Calculated properties

amorphous Si3N4 with 4.3 NH2 and 4.3 NH per nm² versus amorphous SiO2 with 4.1 OH per nm², initial uptake of bis(2,4-dimethylpentadienyl)ruthenium with no inhibitor, precursor at 10 Pa by transition-state theory on HSE06-D3(BJ)//r2SCAN+rVV10 (no better than guessing on published processes) (remark: r2SCAN+rVV10 missed its lab check on sticking probabilities; first steps on ideal surfaces, not a film's selectivity; one patch of a glass that a learned potential made; the limits are for a further step that takes 1 s or no time; the slab has a lower form; this approach missed its lab check on selectivity; uptake on SiO2 is rough) -> log₁₀ of uptake rate on Si3N4 over SiO2 (lower limit, 150 °C) -11.2, upper-bound log10 uptake-rate ratio Si3N4/SiO2 at 150 °C -2.2